Simulation summary

compound & case & method & remark & result \\
\hline
cyclo[CH2CH2CH2CHCH](ads) on TaSi2(10-12), Si-terminated & - & r2SCAN+rVV10//rev-vdW-DF2 & the same calculation in rev-vdW-DF2 missed its lab check & E_ads (negative if bound) -1.24 eV; E_f (vs. CH4(g), H2(g)) 4.19 eV \\
cyclo[C(CH2)CHCHCHCH] adsorbed on Ru(0001) & - & optB88-vdW//rev-vdW-DF2 & the same calculation in rev-vdW-DF2 missed its lab check & E_ads (negative if bound) -3.61 eV; E_f (vs. CH4(g), H2(g)) 4.16 eV \\
ZrF4 on hydroxylated α-Al2O3(0001) with 15.3 bridging OH per nm² & adsorbed without dissociation, 0.73/nm² & r2SCAN+rVV10 & not checked against measurements & adsorption energy E_ads (negative = exothermic) -2.40 eV \\
N2H4* on NH-precovered Rh(111), 7.9 NH nm⁻² & surface cell area 1.01 nm² & optB88-vdW//rev-vdW-DF2 & the same calculation in rev-vdW-DF2 missed its lab check on clean surfaces; the layer rearranges into a higher form than its reference, and a lower one may exist & E_ads (negative if bound) -0.54 eV; coverage-induced change in adsorption energy from the clean surface (positive if weaker) 0.98 eV \\
AlHI2/Cu(111) adsorption system & - & rev-vdW-DF2 & this method missed its lab check & E_ads (negative if bound) -2.22 eV; ΔE_f (vs. Al(s), HI(g), H2(g)) -3.65 eV \\
BCl3 on Ir(111) bearing a (2×2) quarter layer of O at fcc sites & adsorbed without dissociation, 0.98/nm² & rev-vdW-DF2 & not checked against measurements; partly dissociated, with a bond stretched by over 18%; a bond of the surface opens & adsorption energy E_ads (negative = exothermic) -1.93 eV \\
HF adsorbed on AlN(10-10), with one OH on each top Al and one H on each top N & coverage 1.08 per nm², intact & HSE06-D3//r2SCAN+rVV10 & not checked against measurements; the surface is metastable, as it has a lower form & adsorption energy E_ads (negative = exothermic) -0.72 eV \\
NH2 adsorbed on a free monolayer of MoS2, with one top S in 16 missing & coverage 0.72 per nm², intact & r2SCAN+rVV10 & not checked against measurements & adsorption energy E_ads (negative = exothermic) -3.20 eV \\
MoOCl4 adsorbed on bare TiN(100) & coverage 0.86 per nm², intact & vdW-DF2 & the same calculation in r2SCAN+rVV10 missed its lab check; partly dissociated, with a bond stretched by over 18% & adsorption energy E_ads (negative = exothermic) -4.86 eV \\
atomic H adsorbed on Si(111), with one OH on each top Si atom & 0.87 adsorbates per nm² & RPBE-D3//r2SCAN+rVV10 & not checked against measurements; an idealized termination; a bond of the surface opens & adsorption energy E_ads (negative = exothermic) -1.09 eV; E_ads (vs. ½ H2) 1.20 eV \\
BCl3 on Ge(100)(2×1) with a single OH and a single H on each dimer, the OH groups aligned on one side of the row & adsorbed without dissociation, 0.78/nm² & RPBE-D3//r2SCAN+rVV10 & not checked against measurements; at best metastable, as a reacted form is lower in r2SCAN+rVV10 & adsorption energy E_ads (negative = exothermic) -1.16 eV \\
trisilylamine adsorbed on bare W(110) & coverage 0.88 per nm², intact & r2SCAN+rVV10 & this method missed its lab check; partly dissociated, with a bond stretched by over 18%; at best metastable, as a reacted form is lower in r2SCAN+rVV10 & adsorption energy E_ads (negative = exothermic) -6.92 eV \\
AlMe2Cl adsorbed on bare θ-TaN(0001), ending in Ta & adsorbed without dissociation, 1.12/nm² & r2SCAN+rVV10 & this method missed its lab check; counts from the monomer, though the vapour can be largely dimers; the surface is metastable, as it has a lower form; at best metastable, as a reacted form is lower in r2SCAN+rVV10 & adsorption energy E_ads (negative = exothermic) -2.65 eV \\
HexSH adsorbed on amorphous SiO2 with 2.1 OSiMe3 and 2.1 OH per nm² & adsorbed without dissociation, 0.69/nm² & r2SCAN+rVV10 & not checked against measurements; one small patch, and a learned potential made the glass; the surface is metastable, as it has a lower form & adsorption energy E_ads (negative = exothermic) -0.70 eV \\
Al(EtCp)Cl2 adsorbed on Al/Ir-terminated IrAl(110) & - & optB88-vdW//rev-vdW-DF2 & the same calculation in rev-vdW-DF2 missed its lab check & E_ads (negative if bound) -2.97 eV; energy of formation from Al(s), CH4(g), HCl(g) and H2(g) 1.51 eV \\
atomic Zn on Mo(110) & - & optB88-vdW//rev-vdW-DF2 & the same calculation in rev-vdW-DF2 missed its lab check & E_ads (negative if bound) -1.45 eV; formation energy relative to Zn(s) -0.40 eV \\